Computed values

gas-phase GaH3 fragmenting into GaH2 and atomic hydrogen by B2GP-PLYP-D3(BJ)//ωB97X-D3(BJ) (remark: not checked against measurements) => BDE at 0 K 3.36 eV
gas-phase dissociation ZnEt(vinyl) → ZnEt + C2H3 by ωB97M-V//ωB97X-D3(BJ) (remark: not checked against measurements) => BDE at 0 K 3.42 eV
gas-phase dissociation CF2=CFCH=CH2 → CH2CHCFCF + F, parent molecule: 1,1,2-trifluoro-1,3-butadiene by PBE0-D3(BJ)//ωB97X-D3(BJ) (remark: not checked against measurements) => BDE at 0 K 5.41 eV
gas-phase dissociation AlH2Ph → AlHPh + H by CCSD(T)//ωB97X-D3(BJ) (remark: not checked against measurements) => BDE at 0 K 3.64 eV
gas-phase dissociation SiMe3(dmae) → SiMe3 + dmae, dmae: 2-dimethylaminoethoxo by PBE0-D3(BJ)//ωB97X-D3(BJ) (remark: not checked against measurements) => BDE at 0 K 4.66 eV
bond scission in a free Pt(CO)3(NH3) molecule to form Pt(CO)3 and NH3 by ωB97M-V//ωB97X-D3(BJ) (remark: not checked against measurements) => BDE at 0 K 0.20 eV
the gas-phase dissociation InMe2(O2CH) → InMe2 + O2CH by r2SCAN-D4//ωB97X-D3(BJ) (remark: not checked against measurements) => BDE at 0 K 4.37 eV
gas-phase SnClBr fragmenting into SnCl and atomic bromine by ωB97M-V//ωB97X-D3(BJ) (remark: not checked against measurements) => BDE at 0 K 3.27 eV